compound; symmetry; system; theory; CBM depth below vacuum [eV]
Cu4ZrS4; I-42m; (001) surface, 10.7 Å film; MS0; 4.5